{"formula": "breakdown of RhCl(PF3)2* into RhCl(PF3)* and PF3* on an Rh(211) surface carrying a preadsorbed Si layer of 4.5 atoms per nm²", "case": "1.78 nm² surface supercell", "xc": "RPBE//rev-vdW-DF2", "remark": "a bond is so stretched that an adsorbate may be little more than its pieces; it may split as it lands; no saddle, as the path falls straight to the products; further bonds break past the saddle", "energy of the proposed path's top above the adsorbed reactant [eV]": 0.25}